DFT results

r²SCAN+rVV10 run on pristine monoclinic HfO₂(1̄11), surface Hf atom (bonded to 6 O, and to Cl of the adsorbate; 1.3 Å below the adsorbate-free surface's top heavy atom; one of 3 alike) beside reacted SiMe2Cl2 (split into C2H6ClSi (on Hf and O) and Cl (on Hf)), coverage 0.76 per nm² (remark: other products may be lower) finished: shortest bond length Hf-O = 2.05 Å, longest bond length Hf-O = 2.19 Å, bond length Hf-Cl (to the adsorbate) = 2.61 Å